Crystal, Space group, Case, observed, Theory, Remark, Result
ScCoSi, Pnma, "(010) surface, 6.0 Å film", -, r2SCAN, doubtful: it includes the strain energy of another functional's geometry, surface formation energy 2.22 J m-2
Co2GeSi, P21, "(100) surface, 9.1 Å film", -, PBE, -, ⟨dNN⟩ 2.335 Å; vertical distance between the film's topmost and bottommost nuclei 7.769 Å; shortest interatomic distance 2.281 Å
CaHF, F-43m, "(110) surface, 7.6 Å film", -, PBE, -, calculated Eg (direct) 4.204 eV
CuMgO2, No. 31, -, -, PBEsol, -, average volume per atom 11.5 A^3/atom
Zr3HfP4I4, No. 156, -, -, PBE+D3(BJ), -, formation energy -0.95 eV per atom
Ge2SSe, No. 11, "2D sheet, 1 layer", -, rev-vdW-DF2, doubtful, mh* (harmonic average over directions) 0.286 m_e
MgCaO4, No. 14, "(001) surface, 7.7 Å film", -, HSE06@PBE, -, calculated bandgap energy 4.86 eV
KF, Fm-3m, "(110) surface, 20.6 Å film", bulk KF (Fm-3m): band gap 10.9 eV, r2SCAN+D3(BJ)-ATM, -, calculated Eg (direct) 5.521 eV
periclase (MgO), -, "(001) surface, 12.8 Å film", MgO (Fm-3m): electron affinity 0.85 eV, PBE+D4, -, EA 1.46 eV
Ta2PdS6, -, 2D sheet, -, PBE, -, work function 5.52 eV
MoP2, No. 36, "(010) surface, 11.2 Å film", -, PBE, -, work function 4.79 eV
Ta2W2Se7Te, P1, -, -, PBE+D3(BJ), -, DOS within ~0.4 eV of EF 0.504 states/eV per atom
IrCuAl4, I422, -, -, PBE, -, DOS within ~0.4 eV of EF 0.402 states/eV per atom
AuLi3H4O4, No. 8, "2D sheet, 2 layers", -, PBE+D3(BJ), -, calculated Eg (direct) 1.355 eV
NbTiCN, No. 160, "(11-20) surface, 6.1 Å film", -, PBEsol, doubtful, DOS within ~0.2 eV of EF 0.449 states/eV per atom
fcc Co, -, "(110) surface, 6.2 Å film", -, LDA, -, net spin moment 1.67 μB per atom